DFT results

We ran r2SCAN+rVV10 on Cd2AsSe4F (P1) and found that its V/N is 25.2 Å³ per atom.